DFT results

We ran r2SCAN+rVV10 on a free-standing (-111) slab of monoclinic (P21/c) HfO2 with 5 cation layers (bare 2×1 slab) (remark: not checked against measurements) and found that its surface energy σ (mean of both faces) is 1.5 J/m², its ΔE vs. bulk monoclinic (P21/c) is 409.2 meV per cation and its size of the vacuum-level shift from one face to the other is 0.00 eV.
We ran one-shot HSE06 on r2SCAN+rVV10 orbitals and geometries on a free-standing (-101) slab of monoclinic (P21/c) Hf0.5Zr0.5O2 with 8 cation layers (Hf and Zr ordered in alternating planes, 2 × (O → 2 F) per face per 35 Å² surface cell) (remark: not checked against measurements) and found that its surface energy σ (mean of both faces, relative to the crystal and free HF and H2O at 0 K) is -0.5 J/m², its energy measured from bulk monoclinic (P21/c) and reservoirs of free HF and H2O at 0 K is -147.2 meV per cation, its total-energy change per oxygen atom of the bare film replaced by 2 F, with uptake of HF and release of H2O (exothermic if negative) is -2.135 eV and its IP − IP_bare (each from the bulk valence band edge and averaged over both faces) is 2.50 eV.
We ran HSE06 on r2SCAN+rVV10 geometries on a freestanding (001)-oriented ZrO2 thin film 6 cation layers thick, cut from the ferroelectric orthorhombic Pca2_1 phase (polar axis along c, 1×2 supercell, 1 O²⁻ transferred from the negative to the positive surface per 53 Å²) (remark: not checked against measurements) and found that its surface energy σ (mean of both faces) is 1.7 J/m², its ΔE vs. bulk monoclinic (P21/c) is 547.9 meV per cation, its ΔE_bulk of the parent phase relative to the m-phase (P21/c) is 62.7 meV per cation and its vacuum level step across the film (positive-polarization side minus negative-polarization side) is -0.58 eV.